1. Hf2NiAl3 (space group R-3m): PBEsol mean density of states in a window of roughly ±0.2 eV centred on E_F 0.875 states/eV per atom
2. Zn3SO2 (space group Pm): HSE06 mean nearest-neighbour (NN) distance of oxygen for a coordination number of 4 2.026 Å, mean nearest-neighbour (NN) distance of sulfur for a coordination number of 4 2.278 Å